Computed values

According to LDA, HfO₈TiV₂ (No. 44) (biaxially strained by -0.8% in the (001) plane) has a calculated band gap of 0.00 eV.
According to HSE06@PBE, LuF₃ (lutetium trifluoride) (No. 165) (+3.6% uniaxial deformation along [0001], cell otherwise fixed) has a calculated band gap of 10.33 eV.